Task: estimate the RPBE//rev-vdW-DF2 result for the reaction CH3CH2OH* → CH3CH2O* + H* on Ru(0001) precovered with 3.1 Me-amd per nm² (1.59 nm² cell, Me-amd: N,N'-dimethylacetamidinate) (remark: the reactant is unbound in this method, so this means little).
Answer: activation barrier from the adsorbed reactant 1.15 eV

Q: What does optB88-vdW//rev-vdW-DF2 give for the surface reaction Ir(acac)3(ads) → Ir(acac)2(ads) + acac(ads) on Ir(111) at an initial B coverage of 23.0 nm⁻² (1.61 nm² cell, acac: acetylacetonate) (remark: the same calculation in rev-vdW-DF2 missed its lab check on clean surfaces' barriers; the layer has a lower arrangement that the search missed; the search may have missed a lower arrangement of the layer; the path may rise further; only an estimate, as no saddle converged)?
A: The activation barrier from the adsorbed reactant is 1.51 eV and the energy of the transition state relative to the gas-phase reactant is -0.63 eV.

Task: estimate the rev-vdW-DF2 result for the reaction O2* → 2 O* on Rh(111) precovered with 3.0 PF3 per nm² (1.01 nm² cell) (remark: this method missed its lab check on clean surfaces' barriers).
Answer: activation barrier from the adsorbed reactant 0.09 eV, reverse activation barrier from the separately adsorbed products 2.71 eV and energy of the transition state less that on the clean surface, both relative to the gas 0.01 eV

Q: What does rev-vdW-DF2 give for the reaction MoH2Cp2* → MoHCp2* + H* on Mo(321) (remark: this method missed its lab check; an adsorbate's ring lies on the surface, and has nearly left its metal; the barrier may be too low, as DFT didn't follow the whole path; it probably has a faster way to split)?
A: The activation barrier from the adsorbed reactant is 0.08 eV.